DFT results

PBEsol gives indium incorporated on the silicon sublattice in Li₂CdSiO₄ (Pmn2₁, orthorhombic) (1 of 4 replaced) an energy of substitution of 7.7 eV.

mBEEF gives the (100) surface of InGa4Al (C2/m) (13.5 Å film) (remark: doubtful) a DOS within ~0.2 eV of EF of 0.355 states/eV per atom.

HSE06 gives NaHF₂(001) (Pnnm, orthorhombic) (d_slab = 10.3 Å) a vertical distance between the film's topmost and bottommost nuclei of 8.679 angstrom and a minimum nearest-neighbour distance of 1.132 angstrom.

HISS gives TaTi₂SnSe₈ (P3m1, trigonal) a DOS within ~0.4 eV of EF of 0.219 states/eV per atom.

r²SCAN gives ordered In₀.₇₅Al₀.₂₅N (Pmm2, orthorhombic) an a-axis length of 3.401 angstrom, a length of lattice vector b of 6.873 angstrom and a lattice constant c of 4.834 angstrom.

HISS gives TaAl(101̄0) (P6₃/mmc, hexagonal) (d_slab = 12.6 Å) a workfunction of 4.4 eV.

BEEF-vdW predicts that a 2D form of WVS₄ (Pmma, orthorhombic) (1L nanosheet) has a DOS within ~0.2 eV of EF of 0.520 states/eV per atom.

PBEsol predicts that CsRbLiCdF₆ (F4̄3m, cubic) has a calculated density of 4.843 g cm⁻³, a mean nearest-neighbour distance of 2.291 angstrom, an a-axis length of 8.525 angstrom, an average distance from Rb to its 12 nearest neighbors of 3.014 angstrom and an average distance from Cs to its 12 nearest neighbors of 3.014 angstrom.

r²SCAN predicts that cadmium incorporated on the magnesium sublattice in MgPtPdAu (Pmmm, orthorhombic) (1 of 8 replaced) has a DOS within ~0.4 eV of EF of 0.528 states/eV per atom.

HSE06 gives Rb₂MgSnTe₄ (I4̄2m, tetragonal) a CBM effective mass of 0.42 m_0.

HSE06 predicts that a neutral nickel antisite on the germanium site in Mn₂Ni₃Ge (R3̄m, rhombohedral) (pure-element reservoirs, 24-atom supercell) (remark: doubtful: it includes the strain energy of another functional's geometry) has a formation enthalpy of 1.2 eV.

HSE06 predicts that the (100) surface of TaNi5 (Cmmm) (7.2 Å film) (remark: doubtful: it includes the strain energy of another functional's geometry) has a surface energy per unit area of 2.5 J m-2.